B4 ZnO, Ag$_{\mathrm{Zn}}$-Li$_{\mathrm{i}}$ pair, charge 0, atom: Ag with 4 O at 2.16 to 2.50 Å, 1 Li at 2.51 Å and 1 Zn at 2.79 Å, part of the defect by PBEsol ΔSCF on r2SCAN geometries (remark: such values missed their lab check, which had only other elements) => Ag 3d core-level binding energy shift relative to substitutional Ag on the Zn site in charge state -1 1.05 eV
zinc-blende CdTe (space group F$\bar{4}$3m), Ag$_{\mathrm{Cd}}$-Va$_{\mathrm{Te}}$ pair, charge +1, atom: Ag with 3 Te at 2.71 Å, part of the defect by PBEsol ΔSCF on r2SCAN geometries (remark: such values missed their lab check, which had only other elements) => Ag 3d core-level binding energy shift relative to substitutional Ag on the Cd site in charge state -1 0.74 eV